Computed values

Within GGA-PBEsol, S substituting for O in GeCu2O4 [C2/c] (1 in 16) (remark: doubtful: it relaxed to a cell whose proportions differ from the given one's by over 8%) is found to have a ΔE_sub of 2.2 eV.